DFT results

crystal	symmetry	case	method	remark	lowest eigenvalue of the elastic dipole tensor in charge state +2, with the Fermi level at the VBM (positive for lattice expansion) [eV]	middle principal elastic dipole moment at charge +2, Fermi level at VBM (sign convention: positive expands the crystal) [eV]	largest principal elastic dipole component, q = +2, Fermi level referenced to and set at the VBM (positive sign for lattice dilation) [eV]
monoclinic hafnium dioxide	P21/c	S-for-O substitution, in its lowest form at each charge	DD-r²SCAN	not checked against measurements	3.5	11.0	19.1